When the neutral Si<sub>Ir</sub> defect in IrLaSiP (space group P4/nmm, No. 129) (supercell size: 32 atoms, reference: pure elements) is calculated with DFT-LDA (remark: doubtful: it includes the strain energy of another functional's geometry), the formation energy is 2.07 eV.
We ran DFT-LDA on the (001) surface plane of Zn<sub>4</sub>Ni<sub>2</sub>Y (space group P4<sub>2</sub>/mnm, No. 136) (4.0 Å thick layer) and found that its density of states within about 0.2 eV of the Fermi level is 0.617 states/eV per atom.
We ran r2SCAN meta-GGA on the neutral H<sub>i</sub> defect in PtNaRbF<sub>6</sub> (space group P312, No. 149) (simulation box of 27 atoms) and found that its net spin moment of the cell is 1 μB and its largest spin moment on one atom is 0.637 μB.
When the (100) surface plane of Sc<sub>3</sub>AsTe (space group P2<sub>1</sub>/m, No. 11) (6.4 Å thick layer) is calculated with DFT (PBEsol), the work function is 2.84 eV.
We ran DFT (PBEsol) on CuPd<sub>2</sub>Hf (space group Pmmn, No. 59) and found that its lowest optical phonon at the zone centre (negative if imaginary) is 95.78 cm⁻¹.
When the Cu<sub>Ag</sub> defect (site 1 of 3) in Ag<sub>5</sub>Pd<sub>2</sub> (space group C2/m, No. 12) (1/20 substitution) is calculated with DFT (PBEsol), the substitution energy is 0.23 eV.
When the (11-20) surface plane of Cu<sub>2</sub>LaP<sub>2</sub> (space group P-3m1, No. 164) (7.9 Å thick layer) is calculated with HSE06 hybrid DFT, the calculated band gap is 0.00 eV.
We ran r2SCAN meta-GGA on In<sub>4</sub>CuAg<sub>2</sub> (space group C2/m, No. 12) and found that its density of states within about 0.2 eV of the Fermi level is 0.360 states/eV per atom.
We ran r2SCAN+rVV10 on the (110) surface plane of PdCoLaP<sub>2</sub> (space group P4/nmm, No. 129) (4.1 Å thick layer) and found that its surface energy is 1.42 J/m2.
We ran DFT (PBEsol) on VPt3 (space group Pmmn) and found that its density of states within about 0.4 eV of the Fermi level is 0.892 states/eV per atom.
We ran BLYP on the Nb<sub>Ru</sub> defect in B20 ruthenium monosilicide (1/16 substitution) (remark: doubtful: it includes the strain energy of another functional's geometry) and found that its substitution energy is 0.84 eV.
We ran SCAN+rVV10 on MoSc<sub>3</sub>O<sub>6</sub> (space group R-3, No. 148) and found that its largest spin moment on one atom is 2.388 μB.
We ran OFR2 on Pd<sub>3</sub>WTi<sub>2</sub>Ge<sub>3</sub> (space group Amm2, No. 38) and found that its density of states within about 0.4 eV of the Fermi level is 0.734 states/eV per atom.
We ran HSE06 hybrid DFT on gallium(III) telluride (space group Cm, No. 8) and found that its calculated widest gap near the Fermi level is 0.936 eV and its calculated gap between filled and empty levels is 0.936 eV. Experimentally, Ga2Te3 (sphalerite type, F-43m) has a band gap of 1.1 eV.
When the (010) surface plane of HgAg<sub>2</sub>SiS<sub>3</sub>Se (space group Cm, No. 8) (11.8 Å thick layer) is calculated with WC, the ionization potential is 5.76 eV.
When MoTi<sub>3</sub>S<sub>4</sub>Se<sub>2</sub>Te<sub>2</sub> (space group Cm, No. 8) is calculated with r2SCAN+D3(BJ)-ATM, the magnetic moment is 0.17 μB/atom.